[r2SCAN+rVV10] P41212 TeO2(101) on P213 RuSi(100): work of interfacial separation = 1.68 J/m^2, minimum interfacial distance = 1.68 Å, interface dipole barrier = 0.830 eV
[r2SCAN+rVV10] P-43m Cu3TaSe4(110) on F-43m AlSb(110): work of interfacial separation = 0.711 J/m^2, minimum interfacial distance = 2.45 Å, interface dipole barrier = 0.154 eV
[r2SCAN+rVV10] film of CsCl-type HoMg(111) on hexagonal MoTe2(0001): minimum interfacial distance = 2.95 Å, interface dipole barrier = -1.45 eV
[r2SCAN+rVV10] film of stannite-type Ag2ZnSnS4(001) on zinc-blende BN(100): work of interfacial separation = 0.784 J/m^2, minimum interfacial distance = 1.84 Å, interface dipole barrier = -0.175 eV
[r2SCAN+rVV10] film of orthorhombic perovskite LaCrO3(100) on cubic Ge(110): work of interfacial separation = 1.52 J/m^2, minimum interfacial distance = 1.89 Å, interface dipole barrier = -1.33 eV
[r2SCAN+rVV10 with HSE06 band edges] F-43m BAs(111)B on P63mc InN(10-10): hole barrier from BAs into InN = 1.33 eV, electron barrier from InN into BAs = 2.40 eV
[r2SCAN+rVV10] film of tetragonal Zr2Ni(101) on trigonal PtSe2(0001): work of interfacial separation = 2.56 J/m^2, minimum interfacial distance = 2.33 Å, junction contact potential = -1.37 eV
[r2SCAN+rVV10] film of cubic PtSn2(111) on cubic CeO2(111): minimum interfacial distance = 2.16 Å, interface dipole barrier = -0.207 eV
[HSE06 + SOC] ZnSe0.375S0.625/ZnSe0.6875S0.3125 heterojunction, coherently strained to (001)-oriented Zn0.625Cd0.375S: electron barrier from ZnSe0.375S0.625 into ZnSe0.6875S0.3125 = -0.0590 eV, hole barrier from ZnSe0.375S0.625 into ZnSe0.6875S0.3125 = -0.161 eV, calculated bandgap of ZnSe0.375S0.625 = 2.78 eV, calculated bandgap of ZnSe0.6875S0.3125 = 2.56 eV
[r2SCAN+rVV10] double-layer NiPSe3 (remark: this method failed a lab check: work of separation): interlayer separation energy = 0.274 J/m^2
[r2SCAN+rVV10] film of face-centered cubic Au(100) on cubic MgSe2(100) (remark: this method failed a lab check: work of separation): work of interfacial separation = 0.922 J/m^2
[r2SCAN+rVV10 with HSE06 band edges] Cmc21 Sr2Nb2O7(010) on P-4m2 InGaAs2(100) [zincblende (110)]: hole barrier from Sr2Nb2O7 into InGaAs2 = -4.14 eV, electron barrier from InGaAs2 into Sr2Nb2O7 = -0.652 eV
[r2SCAN+rVV10 with HSE06 band edges] rhombohedral YI3(0001)/trigonal SrMg2Sb2(0001) interface: hole barrier from YI3 into SrMg2Sb2 = -2.77 eV, electron barrier from SrMg2Sb2 into YI3 = -0.685 eV
[r2SCAN+rVV10] film of face-centered cubic Al(111) on hexagonal MnBi(10-10), lattice match 2: work of interfacial separation = 0.866 J/m^2, minimum interfacial distance = 2.67 Å, junction contact potential = -0.206 eV
[r2SCAN+rVV10] LaYO3 (Ibca, No. 73): adhesion energy per unit area on Al(111) calculated with r2SCAN+rVV10 = 1.20 J/m^2
[r2SCAN+rVV10] film of cubic Si(110) on tetragonal ZnSnP2(110): work of interfacial separation = 2.51 J/m^2, minimum interfacial distance = 2.28 Å, interface dipole barrier = 0.176 eV
[r2SCAN+rVV10] double-layer SiP2: interlayer separation energy = 0.279 J/m^2, in-plane interlayer spring constant per unit area (k∥) = 11.8 GPa/nm, z_min(upper-layer nuclei) − z_max(lower-layer nuclei) = 1.62 Å
[derived from HSE06 and from an estimate of the branch point (r2SCAN)] β-NaFeO2-type CdGeN2: shifted branch-point energy relative to the conduction band minimum = -0.022 eV
[r2SCAN+rVV10 with HSE06 band edges] cubic Mg2Ge(111)/trigonal BaMg2P2(0001) interface: hole barrier from Mg2Ge into BaMg2P2 = 1.46 eV, electron barrier from BaMg2P2 into Mg2Ge = 0.121 eV
[r2SCAN+rVV10] film of tetragonal Ba3In2O6(001) on hexagonal LaSeF(10-14), lattice match 2: work of interfacial separation = 0.992 J/m^2, minimum interfacial distance = 2.29 Å, interface dipole barrier = -1.61 eV
[r2SCAN+rVV10] Cmcm NbB(010) on R-3m Bi4Te3(01-15) (remark: this method failed a lab check: work of separation): work of interfacial separation = 2.79 J/m^2
[r2SCAN+rVV10 with HSE06 band edges] t-ZrO2(101)/orthorhombic MgGeN2(100) interface, lattice match 2: hole barrier from ZrO2 into MgGeN2 = -2.23 eV, electron barrier from MgGeN2 into ZrO2 = -0.707 eV
[r2SCAN+rVV10] film of cubic NaCl(100) on cubic ZnAl2O4(110), lattice match 3: work of interfacial separation = 0.670 J/m^2, minimum interfacial distance = 2.19 Å, interface dipole barrier = -1.60 eV
[r2SCAN+rVV10 with HSE06 band edges] hexagonal PbI2(0001) [4H polytype]/rhombohedral Al2O3(0001) interface: hole barrier from PbI2 into Al2O3 = -0.140 eV, electron barrier from Al2O3 into PbI2 = -6.14 eV
[a dielectric-dependent hybrid + SOC] β-Al1.25In0.25Ga0.5O3/β-Ga2O3 heterojunction, coherently strained to (001)-oriented β-Ga2O3 (remark: this method failed a lab check: barrier for holes): hole barrier from β-Al1.25In0.25Ga0.5O3 into β-Ga2O3 = -0.231 eV
[r2SCAN+rVV10 with HSE06 band edges] tetragonal ZnP2(001)/orthorhombic Sb2S3(100) interface: hole barrier from ZnP2 into Sb2S3 = 0.378 eV, electron barrier from Sb2S3 into ZnP2 = 0.719 eV
[r2SCAN+rVV10 with HSE06 band edges] monoclinic BaTi2O5(10-1)/cubic GaAs(110) interface: hole barrier from BaTi2O5 into GaAs = -2.86 eV, electron barrier from GaAs into BaTi2O5 = -0.598 eV
[r2SCAN+rVV10] film of rhombohedral GeSb2Te4(0001) on cubic Si(111), lattice match 2: minimum interfacial distance = 2.63 Å
[r2SCAN+rVV10 with HSE06 band edges] trigonal CaMg2As2(0001)/monoclinic BiVO4(010) interface: hole barrier from CaMg2As2 into BiVO4 = 2.78 eV, electron barrier from BiVO4 into CaMg2As2 = 1.49 eV
[r2SCAN+rVV10] film of orthorhombic FeB(001) on cubic Cu3Au(111): work of interfacial separation = 2.96 J/m^2, minimum interfacial distance = 2.07 Å
[r²SCAN] amorphous Al2O3 with a Ba metal gate (remark: a learned potential made the glass; this method failed a lab check: effective work function on HfO₂): Φm,eff = 3.35 eV
[r2SCAN+rVV10] Pm-3m CoGa(111) on Fm-3m PtSn2(111): work of interfacial separation = 2.50 J/m^2, minimum interfacial distance = 2.49 Å, junction contact potential = 0.192 eV